First-principles data

C2H8Cl3MnN (P2_1/c) was studied in r²SCAN+rVV10, where its valence-band separation Ev1 − Ev2 within the VBM spin channel equals 0.00 eV. Within r²SCAN, CsAm(SO4)2 (P-3) is found to have a valence-band separation Ev1 − Ev2 within the VBM spin channel of 0.00 eV. Within r²SCAN+rVV10, KMgNpTe3 (P2_1/m) is found to have a valence-band separation Ev1 − Ev2 within the VBM spin channel of 0.02 eV. Within r²SCAN, Na3MnRh2S6 (C2/m) is found to have a valence-band separation Ev1 − Ev2 within the VBM spin channel of 0.44 eV. Within r²SCAN, Cu3Zn3Te2O12 (I213) is found to have a valence-band separation Ev1 − Ev2 within the VBM spin channel of 0.00 eV. MnGe2I6 (P-31m) was studied in r²SCAN+U+rVV10, where its valence-band separation Ev1 − Ev2 within the VBM spin channel equals 0.00 eV. BaLa2CrO5 (Immm) was studied in r²SCAN+U, where its valence-band separation Ev1 − Ev2 within the VBM spin channel equals 1.23 eV. KLiMnBr4 (P2_1/m) was studied in r²SCAN+U+rVV10, where its valence-band separation Ev1 − Ev2 within the VBM spin channel equals 0.33 eV. Within r²SCAN+U, FeVO4 (C2/m) is found to have a valence-band separation Ev1 − Ev2 within the VBM spin channel of 0.07 eV. TlCuCrCl6 (C2) was studied in r²SCAN+U+rVV10, where its valence-band separation Ev1 − Ev2 within the VBM spin channel equals 0.24 eV. Na4CoO4 (P-1) was studied in r²SCAN+U, where its valence-band separation Ev1 − Ev2 within the VBM spin channel equals 0.02 eV. Within r²SCAN, KLiMnSe2 (I-4m2) is found to have a valence-band separation Ev1 − Ev2 within the VBM spin channel of 0.61 eV. Ni3(P2O7)2 (P1) was studied in r²SCAN+U, where its valence-band separation Ev1 − Ev2 within the VBM spin channel equals 0.04 eV. Gd2NCl3 (Pbcn) was studied in r²SCAN, where its valence-band separation Ev1 − Ev2 within the VBM spin channel equals 0.00 eV. Within r²SCAN+U, Ta2VO6 (C2/m) is found to have a valence-band separation Ev1 − Ev2 within the VBM spin channel of 0.00 eV. Within r²SCAN+U, Rb2CoF4 (I4/mmm) is found to have a valence-band separation Ev1 − Ev2 within the VBM spin channel of 0.02 eV.